First-principles data

compound, case, theory, remark, "monolayer height, measured from the uncoated surface's highest atom to the molecules' highest atom with H omitted [Å]"
unpassivated (110) face of rutile-structured TiO2, "ordered monolayer of the carboxylic acid C9H18O2 (R-COOH → RCOO* + H*, R = octyl, H* on a surface anion), 2.61 molecules/nm², 1 per cell", rev-vdW-DF2, this kind of calculation missed its lab check; sensitive to the slab's thickness, 6.6
"bare WC(0001), ending in W", "ordered monolayer of the carboxylic acid C9H18O2 (R-COOH → RCOO* + ½ H2, R = octyl), 4.55 molecules/nm², 1 per cell", rev-vdW-DF2, "this kind of calculation missed its lab check; a carboxylate has bent over, and binds through its carbon too", 10.2